Calculated properties

Within binary-encounter-Bethe (BEB) theory on G0W0 levels//ωB97X-D3(BJ), gaseous SbF4 (name: antimony tetrafluoride) (remark: not checked against measurements) is found to have an electron energy at the peak of the ionisation cross section of 108 eV.
gaseous BMe(OiPr) (name: isopropoxo(methyl)boron) was studied in binary-encounter-Bethe (BEB) theory on G0W0 levels//ωB97X-D3(BJ) (remark: not checked against measurements), where its electron energy at the peak of the ionisation cross section equals 75 eV.
gaseous SnI4 (name: tin tetraiodide) was studied in binary-encounter-Bethe (BEB) theory on G0W0 levels//ωB97X-D3(BJ) (remark: not checked against measurements), where its electron energy at the peak of the ionisation cross section equals 52 eV.
gaseous SiMe3(dmae) (name: (2-dimethylaminoethoxy)trimethylsilane) was studied in binary-encounter-Bethe (BEB) theory on G0W0 levels//ωB97X-D3(BJ) (remark: not checked against measurements), where its electron energy at the peak of the ionisation cross section equals 74 eV.
Within binary-encounter-Bethe (BEB) theory on G0W0 levels//ωB97X-D3(BJ), gaseous GeCl3 (name: trichlorogermyl radical) (remark: not checked against measurements) is found to have an electron energy at the peak of the ionisation cross section of 66 eV.
Within binary-encounter-Bethe (BEB) theory on G0W0 levels//ωB97X-D3(BJ), gaseous 1-C4H8 (name: 1-butene) (remark: not checked against measurements) is found to have an electron energy at the peak of the ionisation cross section of 72 eV.
gaseous SrCp (name: (cyclopentadienyl)strontium) was studied in binary-encounter-Bethe (BEB) theory on G0W0 levels//ωB97X-D3(BJ) (remark: not checked against measurements), where its electron energy at the peak of the ionisation cross section equals 56 eV.
Within binary-encounter-Bethe (BEB) theory on G0W0 levels//ωB97X-D3(BJ), gaseous AlCl3(py) (name: trichloro(pyridine)aluminium) (remark: not checked against measurements) is found to have an electron energy at the peak of the ionisation cross section of 70 eV.
Within binary-encounter-Bethe (BEB) theory on G0W0 levels//ωB97X-D3(BJ), gaseous BCl2(NH2) (name: aminodichloroborane) (remark: not checked against measurements) is found to have an electron energy at the peak of the ionisation cross section of 72 eV.
Within binary-encounter-Bethe (BEB) theory on G0W0 levels//ωB97X-D3(BJ), gaseous PH(SiH3) (name: hydrido(silyl)phosphorus) (remark: not checked against measurements) is found to have an electron energy at the peak of the ionisation cross section of 57 eV.
gaseous CF3COMe (name: 1,1,1-trifluoroacetone) was studied in binary-encounter-Bethe (BEB) theory on G0W0 levels//ωB97X-D3(BJ) (remark: not checked against measurements), where its electron energy at the peak of the ionisation cross section equals 104 eV.
gaseous InO2 (name: indium dioxide) was studied in binary-encounter-Bethe (BEB) theory on G0W0 levels//ωB97X-D3(BJ) (remark: not checked against measurements), where its electron energy at the peak of the ionisation cross section equals 92 eV.
Within binary-encounter-Bethe (BEB) theory on G0W0 levels//ωB97X-D3(BJ), gaseous MgI (name: magnesium monoiodide) (remark: not checked against measurements) is found to have an electron energy at the peak of the ionisation cross section of 44 eV.
gaseous Ge(vinyl)2 (name: divinylgermanium) was studied in binary-encounter-Bethe (BEB) theory on G0W0 levels//ωB97X-D3(BJ) (remark: not checked against measurements), where its electron energy at the peak of the ionisation cross section equals 64 eV.
gaseous GaMe2(tBu) (name: (tert-butyl)dimethylgallium) was studied in binary-encounter-Bethe (BEB) theory on G0W0 levels//ωB97X-D3(BJ) (remark: not checked against measurements), where its electron energy at the peak of the ionisation cross section equals 72 eV.
gaseous SnFI3 (name: fluorotriiodotin) was studied in binary-encounter-Bethe (BEB) theory on G0W0 levels//ωB97X-D3(BJ) (remark: not checked against measurements), where its electron energy at the peak of the ionisation cross section equals 58 eV.
gaseous AlMe(NH2)2 (name: diamido(methyl)aluminium) was studied in binary-encounter-Bethe (BEB) theory on G0W0 levels//ωB97X-D3(BJ) (remark: not checked against measurements), where its electron energy at the peak of the ionisation cross section equals 70 eV.
Within binary-encounter-Bethe (BEB) theory on G0W0 levels//ωB97X-D3(BJ), gaseous GeCl(OEt) (name: chloro(ethoxo)germanium) (remark: not checked against measurements) is found to have an electron energy at the peak of the ionisation cross section of 71 eV.
Within binary-encounter-Bethe (BEB) theory on G0W0 levels//ωB97X-D3(BJ), gaseous GaHEt2 (name: diethylhydridogallium) (remark: not checked against measurements) is found to have an electron energy at the peak of the ionisation cross section of 72 eV.
Within binary-encounter-Bethe (BEB) theory on G0W0 levels//ωB97X-D3(BJ), gaseous InMe2(tBu) (name: (tert-butyl)dimethylindium) (remark: not checked against measurements) is found to have an electron energy at the peak of the ionisation cross section of 72 eV.
gaseous SiCl2(OH)2 (name: dichlorodihydroxysilane) was studied in binary-encounter-Bethe (BEB) theory on G0W0 levels//ωB97X-D3(BJ) (remark: not checked against measurements), where its electron energy at the peak of the ionisation cross section equals 79 eV.
Within binary-encounter-Bethe (BEB) theory on G0W0 levels//ωB97X-D3(BJ), gaseous Si(NH2)(NMe2) (name: amido(dimethylamido)silicon) (remark: not checked against measurements) is found to have an electron energy at the peak of the ionisation cross section of 70 eV.
Within binary-encounter-Bethe (BEB) theory on G0W0 levels//ωB97X-D3(BJ), gaseous InMe(NEt2) (name: (diethylamido)(methyl)indium) (remark: not checked against measurements) is found to have an electron energy at the peak of the ionisation cross section of 72 eV.
gaseous B(CH2Ph)Cl2 (name: (benzyl)dichloroborane) was studied in binary-encounter-Bethe (BEB) theory on G0W0 levels//ωB97X-D3(BJ) (remark: not checked against measurements), where its electron energy at the peak of the ionisation cross section equals 71 eV.
gaseous PMe2(OiPr) (name: isopropoxydimethylphosphine) was studied in binary-encounter-Bethe (BEB) theory on G0W0 levels//ωB97X-D3(BJ) (remark: not checked against measurements), where its electron energy at the peak of the ionisation cross section equals 72 eV.
Within binary-encounter-Bethe (BEB) theory on G0W0 levels//ωB97X-D3(BJ), gaseous SbMe2(NCO) (name: (isocyanato)dimethylantimony) (remark: not checked against measurements) is found to have an electron energy at the peak of the ionisation cross section of 74 eV.
Within binary-encounter-Bethe (BEB) theory on G0W0 levels//ωB97X-D3(BJ), gaseous SnMe3(OMe) (name: methoxotrimethyltin) (remark: not checked against measurements) is found to have an electron energy at the peak of the ionisation cross section of 72 eV.
Within binary-encounter-Bethe (BEB) theory on G0W0 levels//ωB97X-D3(BJ), gaseous C2H3 (name: vinyl radical) (remark: not checked against measurements) is found to have an electron energy at the peak of the ionisation cross section of 72 eV.
Within binary-encounter-Bethe (BEB) theory on G0W0 levels//ωB97X-D3(BJ), gaseous SnH2(PH3) (name: dihydrido(phosphine)tin) (remark: not checked against measurements) is found to have an electron energy at the peak of the ionisation cross section of 52 eV.